We ran GGA-PBEsol on tetragonal Li2MgCdSb2 (space group #115) and found that its density is 4.521 g/cm³, its mean distance to the nearest neighbour is 2.861 Å, its lattice constant a is 4.683 Å, its lattice constant c is 6.601 Å and its mean distance from the Sb site to its 8 nearest neighbours is 2.865 Å.